Crystal  Symmetry  Method  V/N [Å^3/atom]
RbLi3Ga4H4  Pm  DFT-PBEsol  18